O vacancy near the amorphous ZrO₂/amorphous Al₂O₃ interface, 3-coordinated site (all Al) in amorphous Al₂O₃, 4.1 Å away from interface 1 by HSE06 (remark: one site in one model) -> net magnetic moment (spin only) in charge state 0 0.00 μ_B, R_min(Al-Al) across the vacancy (charge 0) 2.49 Å
YAG (yttrium aluminum garnet), Auᵢ defect by r2SCAN -> r_min(Au–O), charge state q = +5 1.97 Å, r_min(Au–O), charge state q = +3 1.91 Å, r_min(Au–O), charge state q = +1 1.96 Å, r_min(Au–Al), charge state q = -1 2.38 Å
amorphous oxide of In and Ga in the atomic ratio 1:5, O atom (bonded to 2 Ga; to 1 In and 2 Ga without the defect; 2.51 Å from the defect) at interstitial H (charge -1; as H on metal; nearest metals In at 1.7 Å, Ga at 2.3 Å, Ga at 2.7 Å, Ga at 2.9 Å and Ga at 3.0 Å) by r2SCAN (remark: such values missed their lab check; a learned potential made the glass; usually not the lowest form at this charge; includes a lasting rearrangement of the glass) -> ¹⁷O quadrupolar coupling constant C_Q -6.19 MHz, asymmetry parameter η of the electric field gradient tensor 0.85
zinc-blende gallium(III) phosphide [F4̄3m, #216], (Si_Ga–Si_Ga) defect complex, charge 0, Cs symmetry, local vibrational mode: the 3rd highest of 6 by PBEsol at r²SCAN's lattice (remark: the structure may be metastable in r2SCAN) -> harmonic mode frequency ω (64-site supercell, Brillouin zone sampled at one point) 460 cm⁻¹
interstitial Au in amorphous SiO₂, q = 0, average of the lowest-energy sites of the cells by r²SCAN+rVV10 on r²SCAN geometries (remark: not checked against measurements; a learned potential made the glass) -> solution energy referenced to bulk Au 3.14 eV, E_sol vs. isolated Au atom -0.67 eV
molybdenum hemicarbide [Pbcn, #60], Bi diffusing by the vacancy mechanism, on the Mo site, paired with a V_Mo, axes a < c < b by PBEsol on r²SCAN geometries (remark: the same calculation in r2SCAN missed its lab check) -> activation energy of diffusion at a fixed vacancy concentration 2.12 eV
metallic rhodium [Fm3̄m, #225], Ga randomly substituted for Rh, c = 12.0/100 per lattice site by r²SCAN on PBEsol geometries -> Fermi-level DOS per atom 1.1 states/(eV atom)
2H-aluminium nitride, (Ca_Al–Li_Al) defect complex, charge -2, spin 1/2, about Cs symmetry, nucleus: Al with 4 N at 1.86 to 1.90 Å, 4.5 Å from the atom with the most spin, mean of 2 alike by HSE06 (remark: the isotropic part lacks core polarization) -> isotropic ²⁷Al HFCC 3.05 MHz, ²⁷Al anisotropic hyperfine constant b (A∥ = a + 2b) 1.06 MHz